First-principles data

| Compound | Space group | System | Functional | Remark | Result | experiment |
|---|---|---|---|---|---|---|
| VPBr | - | free-standing 2D crystal, strained -1% along both in-plane axes | PBE | doubtful | work function φ 3.89 eV | - |
| zinc-blende GaSb | F-43m | - | LDA | doubtful: the gap is so narrow that the bands may be crossed or inverted | theoretical direct band gap 0.133 eV | band gap 0.67 eV (zincblende, 300 K) |